ordered W0.5Mo0.5S2 (space group P-6m2) (-2% biaxial strain in the (0001) plane) was studied in PBE+D3(BJ), where its energy relative to the unstrained cell equals 13.64 meV/atom and its mean in-plane stress, positive in tension equals -6.329 GPa.
CrMn5GaGe (space group Amm2) (+1.8% shear strain between [001] and [010]) was studied in MACE-MPA-0 (machine-learned potential) (remark: doubtful: it relaxed to a cell whose proportions differ from the given one's by over 8%), where its energy relative to the unstrained cell equals 1.251 meV/atom and its shear stress equals 1.803 GPa.
Within PET-OMat-S (machine-learned potential), HfTi3Si4 (space group Pm) (+3% uniaxial strain along [010]) is found to have an energy relative to the unstrained cell of 7.754 meV/atom and a uniaxial stress, positive in tension of 5.242 GPa.
rutile GeO2 (+1% biaxial strain in the (001) plane, other dimensions held) was studied in PET-MAD-S 1.6 (machine-learned potential), where its energy relative to the unstrained cell equals 2.685 meV/atom and its mean in-plane stress, positive in tension equals 4.471 GPa.
ordered Cd0.5Zn0.5S (space group P3m1) (+2% uniaxial strain along [0001], other dimensions held) was studied in PET-OMAD-S (machine-learned potential), where its energy relative to the unstrained cell equals 3.281 meV/atom and its uniaxial stress, positive in tension equals 2.405 GPa.
Ta2TiVC4 (space group P2/m) (+3% biaxial strain in the (001) plane, other dimensions held) was studied in MACE-MPA-0 (machine-learned potential), where its energy relative to the unstrained cell equals 40.67 meV/atom and its mean in-plane stress, positive in tension equals 19.42 GPa.
Sc2BiAlO6 (space group R3) (+1% uniaxial strain along [0001]) was studied in WC, where its energy relative to the unstrained cell equals 0.614 meV/atom and its uniaxial stress, positive in tension equals 1.615 GPa.
VTaC2 (space group P-6) (+2.4% biaxial strain in the (11-20) plane, other dimensions held) was studied in MACE-MPA-0 (machine-learned potential), where its energy relative to the unstrained cell equals 20.59 meV/atom and its mean in-plane stress, positive in tension equals 11.84 GPa.
ordered RuGe0.25Si0.75 (space group R3) (+1.5% biaxial strain in the (0001) plane) was studied in DFT (PBEsol), where its energy relative to the unstrained cell equals 7.903 meV/atom and its mean in-plane stress, positive in tension equals 6.253 GPa.
Within PBE+D3, Cu6SnSb (space group Pmm2) (+1.5% uniaxial strain along [001]) (remark: doubtful) is found to have an energy relative to the unstrained cell of 0.751 meV/atom.
ordered Cd0.2Zn0.8S (space group R3m) (+2.4% biaxial strain in the (0001) plane) was studied in Stillinger-Weber (force field), where its energy relative to the unstrained cell equals 10.28 meV/atom and its mean in-plane stress, positive in tension equals 3.424 GPa.
Within DFT-LDA, SnSi2 (space group I-4m2) (+1.6% biaxial strain in the (110) plane, other dimensions held) is found to have an energy relative to the unstrained cell of 6.215 meV/atom and a mean in-plane stress, positive in tension of 2.534 GPa.
CaOsO3 (space group I4/mcm) (+2.25% uniaxial strain along [110], other dimensions held) was studied in PET-MAD-S 1.6 (machine-learned potential), where its energy relative to the unstrained cell equals 4.176 meV/atom and its uniaxial stress, positive in tension equals 5.027 GPa.
Within PET-OMAD-S (machine-learned potential), Co2NiSi6 (space group I4/mmm) (-0.8% biaxial strain in the (110) plane) is found to have an energy relative to the unstrained cell of 1.347 meV/atom and a mean in-plane stress, positive in tension of -2.111 GPa.
Ti2Pt2GeSi (space group Pmn21) (-1% uniaxial strain along [010]) was studied in MACE-MPA-0 (machine-learned potential), where its energy relative to the unstrained cell equals 0.759 meV/atom and its uniaxial stress, positive in tension equals -1.583 GPa.
Within DFT (PBE), 2H-CuGaO2 (space group P63/mmc) (-0.8% biaxial strain in the (0001) plane) is found to have an energy relative to the unstrained cell of 1.389 meV/atom and a mean in-plane stress, positive in tension of -2.167 GPa.
WTaCN (space group Pm) (+4.5% biaxial strain in the (001) plane, other dimensions held) was studied in SevenNet-0 (machine-learned potential), where its energy relative to the unstrained cell equals 61.95 meV/atom and its mean in-plane stress, positive in tension equals 17.16 GPa.
PbF2 (space group Fm-3m) (+3% shear strain between [110] and [001]) was studied in DFT (PBE), where its energy relative to the unstrained cell equals 1.020 meV/atom and its shear stress equals 0.603 GPa.
I-AuBr (space group I41/amd) (+2% biaxial strain in the (110) plane) was studied in r²SCAN+D3(BJ), where its energy relative to the unstrained cell equals 1.025 meV/atom and its mean in-plane stress, positive in tension equals 0.293 GPa.
Within PET-OMat-S (machine-learned potential), KBiHf2O6 (space group Pmm2) (-1.5% uniaxial strain along [100]) is found to have an energy relative to the unstrained cell of 2.182 meV/atom and a uniaxial stress, positive in tension of -3.280 GPa.
Within r2SCAN meta-GGA, Th2N2BrCl (space group P21/m) (-1.5% biaxial strain in the (001) plane) is found to have an energy relative to the unstrained cell of 3.886 meV/atom and a mean in-plane stress, positive in tension of -2.093 GPa.
BaCaTi2O6 (space group Imm2) (-1% biaxial strain in the (001) plane) was studied in rigid-ion Morse (force field) (remark: doubtful), where its energy relative to the unstrained cell equals 2.749 meV/atom and its mean in-plane stress, positive in tension equals -3.676 GPa.
Within SevenNet-l3i5+D3(BJ) (machine-learned potential), orthorhombic tridymite (SiO2) (space group C2221) (+0.8% uniaxial strain along [100]) is found to have an energy relative to the unstrained cell of 0.166 meV/atom and a uniaxial stress, positive in tension of 0.446 GPa.
half-Heusler TiCoSb (space group F-43m) (-2.4% uniaxial strain along [110]) was studied in optB88-vdW, where its energy relative to the unstrained cell equals 5.728 meV/atom and its uniaxial stress, positive in tension equals -4.375 GPa.